DFT results

SnGe4STe4 (Cm), (010) surface, 6.3 Å film by WC => ionization potential 4.92 eV
indium(III) arsenide, (110) slab, ~9 Å thick by DFT (PBE) => ionization potential 4.80 eV
(001)-oriented orthorhombic barium carbonate surface (Pnma, no. 62), t_film = 17.7 Å by DFT (PBE) => ionization potential 4.09 eV
monoclinic hafnium trisulphide (P2_1/m, no. 11), 2D form, 1L by PBE+D3(BJ) => ionization potential 5.90 eV
Hg2SeTe (P3m1), (11-20) surface, 11.2 Å film by PBE+D3(BJ) => ionization potential 5.03 eV
monoclinic PtSnS4 (C2/m, no. 12), 2D form, thickness of 4 layers by HSE06@PBE => ionization potential 6.54 eV
(11-20)-oriented trigonal AlTlPAs surface (P3m1, no. 156), t_film = 10.3 Å by DFT (PBEsol) => ionization potential 4.99 eV
(11-20)-oriented rhombohedral ScKSTe surface (R3m, no. 160), t_film = 8.1 Å by DFT (PBEsol) => ionization potential 4.47 eV
Janus SnSSe, 2D form, thickness of 2 layers by DFT-LDA (remark: doubtful) => ionization potential 6.53 eV
2H-tungsten telluride, 2D form, thickness of 3 layers by r2SCAN+rVV10 => ionization potential 4.82 eV
gallium(III) antimonide, (110) slab, ~11 Å thick by SCAN => ionization potential 4.63 eV
(11-20)-oriented rhombohedral BiAlO3 surface (R-3, no. 148), t_film = 5.0 Å by r2SCAN meta-GGA => ionization potential 6.07 eV